Computed values

Crystal & System & Functional & Remark & Quadrupole coupling C_Q of ¹⁷O [MHz] \\
\hline
low-density a-InGaZnO$_4$ model with ρ = 4.75 g·cm⁻³ & O atom (bonded to 1 In and 2 Zn; 3.31 Å from the defect) at an O vacancy (charge +2; the missing O was bonded to 1 In and 2 Zn; nearest metals In at 2.3 Å, Zn at 2.5 Å, Zn at 2.8 Å, Ga at 3.2 Å and Ga at 3.4 Å) & LAK on r2SCAN geometries & such values missed their lab check; a learned potential made the glass & 4.39 \\